Simulation summary

| Crystal | Symmetry | System | Theory | Remark | Result |
|---|---|---|---|---|---|
| cubic gallium arsenide | - | Sr substitutional on Ga (Sr_Ga) | r2SCAN with HSE06 band edges + a polaron self-interaction correction | spin-orbit coupling matters here, and is left out; may be too deep; this method missed its lab check | acceptor ionization energy (0/1-) 0.60 eV; (0/1-) CTL below the CBM 0.76 eV |
| TiCl4 adsorbed on bare TiN(111), ending in Ti | - | coverage 1.08 per nm², intact | rev-vdW-DF2 | partly dissociated, with a bond stretched by over 18%; may include a change of the slab's magnetic state; at best metastable, as a reacted form is lower in r2SCAN+rVV10 | min d(Ti–Ti) (adsorbate–substrate) 2.46 Å |
| N_O in a-Ga₂O₃ | - | site: O, original bonds: O–Ga 1.86 Å, O–Ga 1.89 Å, O–Ga 1.96 Å | DD-PBE0 | a learned potential made the glass; not checked against measurements, and a related check on crystals missed; a single hole may be bound too weakly; one site in one model | donor ionization energy (1+/0) 2.51 eV; (0/1-) CTL below the CBM 2.14 eV; (1+/0) CTL above the VBM 2.37 eV; acceptor ionization energy (0/1-) 2.74 eV |
| amorphous multicomponent oxide with In, Ga and Zn cations in a mole ratio of 2:2:1 | - | O atom (bonded to 1 In and 2 Ga; 3.37 Å from the defect) at interstitial H (charge +1; as a hydroxyl; nearest metals In at 2.6 Å, In at 2.8 Å, In at 2.9 Å, In at 3.0 Å and Ga at 3.1 Å) | HSE06 on r2SCAN geometries | such values missed their lab check; a learned potential made the glass | C_Q (e²qQ/h) of ¹⁷O 5.23 MHz |
| amorphous InGaZnO4 of low density (5.53 g/cm³) | - | O atom (bonded to 1 In and 2 Zn; 3.11 Å from the defect) at interstitial H (charge -1; as H on metal; nearest metals In at 1.8 Å, In at 2.1 Å, Zn at 2.9 Å, In at 3.4 Å and In at 3.5 Å) | r2SCAN | such values missed their lab check; a learned potential made the glass; usually not the lowest form at this charge | C_Q (e²qQ/h) of ¹⁷O 4.57 MHz; η_Q 0.61 |
| Ru(EtCp)(dmpd) adsorbed on Ru(10-15) precovered with 11.8 H per nm² | - | 1.69 nm² cell, dmpd: 2,4-dimethylpentadienyl | r2SCAN+rVV10//rev-vdW-DF2 | the same calculation in rev-vdW-DF2 missed its lab check on clean surfaces | surface binding energy of the adsorbate, E_b (negative if bound) -3.30 eV; adsorption energy difference from the bare surface (positive if weaker) 1.40 eV |
| polar orthorhombic (Pca21) Hf0.5Zr0.5O2 with Al on 12.5% of the cation sites and F on 6.25% of the anion sites | - | stress-free, one quasi-random Hf14Zr14Al4O60F4 cell | HSE06 | not checked against measurements; a more distorted form of the stress-free polar phase is lower | theoretical E_gap (counting any defect levels) 5.76 eV |
| gas-phase electron-impact dissociative ionization BF(OH₂) + e⁻ → H₂O⁺ + BF + 2e⁻ | - | - | CCSD(T)//ωB97X-D3(BJ) | not checked against measurements; the neutral has a lower form | thermochemical onset at 0 K 12.57 eV |
| neutral H loss channel in DEA to gaseous GeH₂(OH₂) leaving GeH(OH₂)⁻ as a loosely bound complex | - | - | ωB97M-V//ωB97X-D3(BJ) | not checked against measurements | thermochemical onset at 0 K 1.95 eV |
| adsorbate-free Pt (111) facet | - | O atom (in CO; bonded to C) of the adsorbed product of the step Ru(dmbd)(CO)3 → Ru(dmbd)(CO)2* + CO* (dmbd = 2,3-dimethylbutadiene), 0.94 nm⁻² coverage | r2SCAN ΔSCF on r2SCAN+rVV10 geometries | not checked against measurements; the program warned about the relaxation's electronic state; the product may have lower forms | ΔBE(O 1s) vs. O bonded to C in Ru(dmbd)(CO)₃(g) (adsorbate-free surface work function added) -2.99 eV; initial-state part of the O 1s shift (relative to O bonded to C in gaseous Ru(dmbd)(CO)3, after adding the adsorbate-free surface's work function) -0.09 eV; final-state (screening) part of the O 1s shift (relative to O bonded to C in gaseous Ru(dmbd)(CO)3, after adding the adsorbate-free surface's work function) -2.90 eV |
| reaction of adsorbed cyclo[CH(O)CH₂CH₂CHCHCH₂CH₂CH] with adsorbed O to adsorbed cyclo[CCH₂CH₂CH(O)CHCH₂CH₂CH] and OH on Rh(111) | - | - | rev-vdW-DF2 | not checked against measurements | reaction energy at infinite separation of the adsorbed species -0.16 eV |
| the gas-phase reaction Al(acac)I2 → Al(CH3C(O)CHC(CH2)O)I2 + H | - | acac: acetylacetonate | rev-vdW-DF2//PBE0-D3(BJ) | not checked against measurements | molar reaction enthalpy at 298 K 379.5 kJ/mol |
| hydroxylated alpha-phase Al₂O₃ (0001) with 15.3 × 10¹⁴ bridging OH groups per cm² | - | C atom (bonded to 3 H and C; one of 4 alike) of intact adsorbed Zr(NEtMe)4, 0.73 nm⁻² coverage | r2SCAN ΔSCF on r2SCAN+rVV10 geometries | not checked against measurements | core-level C 1s binding-energy shift (relative to C bonded to 3 H and C in gaseous Zr(NEtMe)4) -1.09 eV; initial-state part of the C 1s shift (relative to C bonded to 3 H and C in gaseous Zr(NEtMe)4) -0.27 eV; final-state (screening) part of the C 1s shift (relative to C bonded to 3 H and C in gaseous Zr(NEtMe)4) -0.82 eV |
| the reaction Al(CH3CH(CH2)CH3)3Cl* → Al(CH3CH(CH2)CH3)3* + Cl* on Al-terminated γ-TiAl(110) | - | - | harmonic transition-state theory on RPBE//rev-vdW-DF2 | - | decadic logarithm of the forward rate coefficient in s⁻¹ at 200 °C 5.7; decadic logarithm of the forward rate coefficient in s⁻¹ at 300 °C 7.1; decadic logarithm of the forward rate coefficient in s⁻¹ at 400 °C 8.1; log10 of the reverse rate constant in s⁻¹ at 300 °C, per site at unit coverages 10.7 |
| a 4-layer stack of H-MoTe2 in AbA BaB AcA CaC stacking | - | sites lettered from the bottom, anions in capitals | rev-vdW-DF2 | not checked against measurements | VBM relative to the vacuum level above -5.010 eV; energy of the conduction band bottom with the top-side vacuum level set to zero -4.204 eV |
| cluster of 5 Cu atoms on Ir(111) | - | best structure from the search, no reaction with the substrate | r2SCAN+rVV10 | this method missed its lab check | cluster binding energy per atom vs. separated adatoms on the surface (positive = bound) 0.28 eV; E_detach (one atom to an isolated adatom) 0.45 eV; energy per metal atom referenced to the bulk phase of the metal 0.20 eV; average energy per atom needed to remove all atoms of the cluster from the surface to vacuum as free atoms 3.93 eV; fragmentation energy into adsorbed clusters of 3 and 2 atoms 0.62 eV |
| Al(CH₃) on Al-terminated Al₃Ta(110) | - | - | optB88-vdW//rev-vdW-DF2 | the same calculation in rev-vdW-DF2 missed its lab check | formation energy, ΔE_form, using solid Al, CH₄ gas and H₂ gas as references 0.58 eV |
| zinc-blende AlP | F-43m | Ge on P's site | HSE06 | not checked against measurements | zero-phonon line (ZPL) for electron capture at q = 0 1.42 eV; relaxation energy for electron capture in charge state 0 0.41 eV; ⟨ħω⟩ (e⁻ capture, initial q = 0) 43 meV; lower bound on the Huang–Rhys factor S for electron capture in charge state 0 9.5; classical NMP barrier (e⁻ capture, initial charge state 0) 0.62 eV; E_em (radiative e⁻ capture, initial charge 0) 1.01 eV |
| gaseous MoCpMe | - | name: (cyclopentadienyl)(methyl)molybdenum | PBE0-D3(BJ)//ωB97X-D3(BJ) | - | electronic energy of the quintet relative to the triplet 0.29 eV |
| a-Ta₂O₅ | - | reaction Ta-O + NH3 → Ta-NH2 + H-O of one molecule with one Ta-O bond, scission of a representative 2.13 Å bond, with 6 O around the attacked tantalum and 3 Ta around the leaving oxygen, whose other bonds lie 98° and 147° from it | r2SCAN+rVV10 | a learned potential made the glass | zero-point energy correction to the pre-reaction complex energy (relative to the free gas and the empty glass) 0.16 eV |
| amorphous multicomponent oxide with In, Ga and Zn cations in a mole ratio of 1:2:1 | - | O atom (neighbours Ga at 1.77 Å (which has 4 O), Zn at 2.01 Å (5 O), In at 2.06 Å (6 O)), quenched, defect-free, sample ID 4, 1 eV broadening applied, energy calibrant: measured ZnO peak | r2SCAN with a full core hole | not checked against measurements; a learned potential made the glass | O K-edge absorption cross section at the 1st of 5 peaks 0.89 Mb; σ_peak (O K-edge, 2nd of 5 peaks) 0.96 Mb; oxygen K-edge X-ray absorption cross section at peak 3 of 5 0.75 Mb; absolute height of the 4th of 5 oxygen K-edge XAS peaks 0.51 Mb; absolute height of the 5th of 5 oxygen K-edge XAS peaks 0.37 Mb |
| gas-phase reaction Bi(CF3)Cl2 → BiCl2 + CF3 | - | - | r2SCAN-D4//PBE0-D3(BJ) | not checked against measurements | reaction enthalpy for bond cleavage at 298 K 171.5 kJ/mol |
| amorphous Si₃N₄ with surface densities of 4.3 NH₂ and 4.3 NH per nm² | - | HfCl4 adsorbed on a full inhibitor layer of butylamine (bound by BuNH2 → C4H11N*; 1.7 per nm²), less one molecule per cell,, surface cell area 1.16 nm² | transition-state theory on ωB97M-V//r2SCAN+rVV10 | not checked against measurements; one patch of a glass that a learned potential made; the slab has a lower form; with estimated vibrations | activation energy for molecular desorption from the Arrhenius equation at 250 °C 2.92 eV; lg(k_des/s⁻¹), molecular desorption, T = 150 °C -16.0; lg(k_des/s⁻¹), molecular desorption, T = 250 °C -9.4; lg(k_des/s⁻¹), molecular desorption, T = 350 °C -4.9 |
| non-crystalline Ga-Zn oxide of metal composition Ga:Zn = 2:1 | - | Ga atom (bonded to 4 O; 3.72 Å from the defect) at an O vacancy (charge 0; the missing O was bonded to 1 Ga and 2 Zn; nearest metals Zn at 1.3 Å, Ga at 1.8 Å, Zn at 2.8 Å, Ga at 3.0 Å and Zn at 3.1 Å) | r2SCAN | not checked against measurements; a learned potential made the glass; includes a lasting rearrangement of the glass; with the core hole its sign may differ | initial-state gallium 1s core-electron binding energy minus its mean value in the film without defects -0.45 eV; initial-state contribution to the Ga 1s binding energy shift, referenced to the same atom with no defect present -0.11 eV |
| Cu(111) (clean) vs. a-SiO₂ (4.1 OH nm⁻²) | - | initial uptake of HfI4 with no inhibitor, precursor supplied at 10 Pa | transition-state theory on r2SCAN+rVV10 (no better than guessing on published processes) | this method missed its lab check on sticking probabilities; first steps on ideal surfaces, not a film's selectivity; one patch of a glass that a learned potential made; the reference surface relaxed to a lower form; the slab has a lower form; this approach missed its lab check on selectivity; uptake on Cu(111) may be too high | orders of magnitude by which uptake on Cu(111) is faster than on SiO₂ at 150 °C 0.0; orders of magnitude by which uptake on Cu(111) is faster than on SiO₂ at 250 °C 0.0; orders of magnitude by which uptake on Cu(111) is faster than on SiO₂ at 350 °C 0.0 |
| 180° domain boundary on (10-10) in wurtzite ZnS | - | IDB* zigzag inversion domain boundary, +4% biaxial strain perpendicular to the c axis | PBEsol | not checked against measurements | γ_DW 108.6 mJ/m²; ΔE‡ for a one-step displacement of the whole domain wall, per wall area 194.6 mJ/m²; ΔP across the domain wall 117.5 μC/cm² |
| electron-impact ion-pair formation from gas-phase SiF₂ClBr giving SiF₂Cl⁺ and Br⁻ | - | - | PBE0-D3(BJ)//ωB97X-D3(BJ) | not checked against measurements | thermochemical onset at 0 K 9.47 eV |
| Si (Fd-3m) substitutionally doped with 1.5×10²¹ cm⁻³ In (3.12 at.%) | - | periodic charge-neutral doping, pristine r2SCAN lattice constants, SOC not included | r2SCAN | not checked against measurements | rms hole–defect scattering matrix element of the dopant multiplied by supercell volume Ω, for q = 0.82 Å⁻¹ at 0.32 eV from the valence band maximum 150 eV Å³ |
| atomic O adsorbed on bare θ-TaN(0001), ending in Ta | - | adsorbate density 1.12 nm^-2 | r2SCAN+rVV10 | the surface is metastable, as it has a lower form | shortest O-Ta bond length between adsorbate and surface 2.03 Å |
| amorphous multicomponent oxide with In, Ga and Zn cations in a mole ratio of 1:4:1 | - | Ga atom (with a share of the trapped electrons; neighbours O at 1.87, 1.91 and 1.92 Å; nearest metal In at 2.67 Å; 1.65 Å from the defect) at an O vacancy (charge 0; the missing O was bonded to 1 In and 1 Ga; nearest metals Ga at 1.6 Å, In at 1.7 Å, Ga at 2.8 Å, Zn at 3.0 Å and Ga at 3.7 Å) | HSE06 on r2SCAN geometries | such values missed their lab check; a learned potential made the glass | ⁷¹Ga quadrupole coupling C_Q (eQV_zz/h) -17.3 MHz; η_Q 0.60 |
| monoclinic zirconia | - | Ti substitutional on Zr (Ti_Zr), charge -2, spin 1, about C1 symmetry, nucleus: O with 3 Zr at 2.11 to 2.20 Å and 1 Ti at 2.26 Å, 2.26 Å from the atom with the most spin | HSE06 | - | smallest-magnitude principal value of the ¹⁷O hyperfine tensor 0.23 MHz; intermediate-magnitude principal value of the ¹⁷O hyperfine tensor 2.26 MHz; ¹⁷O principal hyperfine coupling constant (largest in magnitude) 3.40 MHz; core-polarisation term of the isotropic ¹⁷O HFCC 0.36 MHz |
| non-crystalline In-Ga oxide of metal composition In:Ga = 1:5 | - | Ga atom (bonded to 5 O at 1.91 to 2.03 Å), pristine, quenched model 1 | r2SCAN | such values missed their lab check; a learned potential made the glass | ⁷¹Ga quadrupole coupling C_Q (eQV_zz/h) 9.9 MHz; η_Q 0.32 |